Crystal	Space group	Functional	Result	experiment
Cs$_{2}$KNb$_{3}$O$_{9}$	P3m1, trigonal	DFT (PBEsol)	relative permittivity ε$_{r}$ (electronic contribution, averaged over directions) 5.175; mean long-wavelength refractive index 2.275; birefringence n$_{∥}$ − n$_{⊥}$ relative to the optic axis -0.164	-
FrCsAt$_{2}$	P4/mmm, tetragonal	r2SCAN+D3(BJ)-ATM	relative permittivity ε$_{r}$ (electronic contribution, averaged over directions) 3.514; mean long-wavelength refractive index 1.875; birefringence n$_{∥}$ − n$_{⊥}$ relative to the optic axis 0.000	-
SrCa2Cd3Se6	C2	DFT (PBEsol)	relative permittivity ε$_{r}$ (electronic contribution, averaged over directions) 8.128; mean long-wavelength refractive index 2.851	-
gallium(III) oxide	Pnma, orthorhombic	DFT (r2SCAN)	relative permittivity ε$_{r}$ (electronic contribution, averaged over directions) 3.549; mean long-wavelength refractive index 1.884	Ga2O3 (C2/m): electronic permittivity 3.7 (square of refractive index), refractive index 1.93